When monoclinic Al₄N₂SbP (#6) is calculated with MACE-MPA-0 (machine-learned potential), the bulk modulus is 109 GPa.
When AuBiTe4 (P2/m) is calculated with PET-MAD-S 1.6 (machine-learned potential), the bulk modulus is 27 GPa.
We ran PBEsol on cubic CsKMnH₆ (#216) and found that its bulk modulus is 15 GPa.
When monoclinic InGa₂Al₃P₆ (#8) is calculated with PET-MAD-S 1.6 (machine-learned potential), the bulk modulus is 76 GPa.
We ran Stillinger-Weber (force field) on Cd3Hg3S3TeSe2 (P31m) and found that its bulk modulus is 56 GPa.
When Mg2PbO4 (Fd-3m) is calculated with SevenNet-l3i5 (machine-learned potential), the bulk modulus is 108 GPa.
When Ga2Al2SbAs3 (Fmm2) is calculated with PET-MAD-S 1.6 (machine-learned potential), the bulk modulus is 63 GPa.
When Au3MgZn2 (P-3m1) is calculated with PBEsol, the bulk modulus is 117 GPa.
When orthorhombic ordered Sn₀.₅Si₀.₂₅Ge₀.₂₅O₂ (#71) is calculated with PBE, the bulk modulus is 203 GPa.
We ran SevenNet-0 (machine-learned potential) on cubic RbHgF₃ (#221) and found that its bulk modulus is 45 GPa.
When Hf3VO8 (Cm) is calculated with SevenNet-0 (machine-learned potential), the bulk modulus is 148 GPa.
We ran MACE-MPA-0+D3(BJ) (machine-learned potential) on monoclinic ordered Si₀.₅Ge₁.₅CO₂ (#5) and found that its bulk modulus is 83 GPa.
When rhombohedral Na₃Ag₂Cl₅ (#166) is calculated with PBE, the bulk modulus is 30 GPa.
When triclinic YInGa₂Al₂N₆ (#1) is calculated with PBEsol, the bulk modulus is 169 GPa.
We ran PET-OMat-S (machine-learned potential) on monoclinic Cd₂V₂O₇ (#12) and found that its bulk modulus is 81 GPa.
When orthorhombic ordered PtIn₁.₅Al₀.₅ (#65) is calculated with PET-OMat-S (machine-learned potential), the bulk modulus is 91 GPa.